With HSEsol, we obtain for the Pd3Sb2(010) surface (Ibam, #72) (film 21.7 angstroms in thickness) a calculated band gap of 0.00 eV. With r2SCAN+D3(BJ), we obtain for a two-dimensional structure of ordered In0.5Ga0.5Se (C2/m, #12) (1-layer slab) a calculated band gap of 2.09 eV. With optB86b-vdW, we obtain for NbIr2Cu (I4/mmm) a calculated band gap of 0.00 eV. With HSE06, we obtain for the ScSbSe(110) surface (P4/nmm, #129) (film 5.4 angstroms in thickness) a calculated band gap of 0.00 eV. Calculations on Zr4Ni8AlGaSb2 (C2/m, #12) with LDA yield a calculated band gap of 0.00 eV. Calculations on the RbNaPb2As2(11-20) surface (P3m1, #156) (film 4.3 angstroms in thickness) with HISS yield a calculated band gap of 1.31 eV. Calculations on the Sr3Ca4(001) surface (I4/mmm, #139) (film 15.1 angstroms in thickness) with PBEsol yield a calculated band gap of 0.00 eV. With HISS, we obtain for the BaSr2Fe2O6(101) surface (I4/mmm, #139) (film 3.8 angstroms in thickness) (remark: not the ground state) a calculated band gap of 4.24 eV.